{"formula": "a-SiO2 slab with 4.1 surface OH per nm²", "case": "reaction WF6 → WF5* + F* at a full inhibitor layer of bis(dimethylamino)dimethylsilane (bound by SiMe2(NMe2)2 + H* → SiC4H12N* + C2H7N; 2.1 per nm²), 1.45 nm² supercell, gas pressure 10 Pa", "xc": "transition-state theory on HSE06-D3(BJ)//r2SCAN+rVV10", "remark": "not checked against measurements; an unconfirmed saddle; one patch of a glass that a learned potential made; the slab has a lower form; with estimated vibrations", "log10 of the rate constant from the adsorbed state in s⁻¹ at 400 °C": -1.7}